Computed values

At the DFT (r2SCAN) level, InGa₂AlAs₄ [No. 8] (on the lattice of InGa2AlP4) shows a mean nearest-neighbour (NN) spacing of 2.387 Å and an avg. NN distance at the As site (4 neighbors) of 2.415 Å.

At the DFT (PBEsol) level, MgGeNP [No. 156] (+2% uniaxial strain along [11-20], other dimensions held) shows a mean nearest-neighbour (NN) spacing of 2.024 Å, a shortest P–neighbor distance in the first coordination shell of 2.340 Å and a longest P bond length in the first coordination shell of 2.352 Å.

At the DFT (PBE) level, YCo₄Ni [No. 187] (+6.75% shear strain between [11-20] and [0001]) shows a mean nearest-neighbour (NN) spacing of 2.447 Å, a shortest Y–neighbor distance in the first coordination shell of 2.821 Å and a longest Y bond length in the first coordination shell of 3.253 Å.

According to DFT (PBEsol), SnGe₄Si [No. 5] (+3.6% shear strain between [100] and [010]) has a mean nearest-neighbour (NN) spacing of 2.469 Å, a shortest Sn–neighbor distance in the first coordination shell of 2.608 Å and a longest Sn bond length in the first coordination shell of 2.722 Å.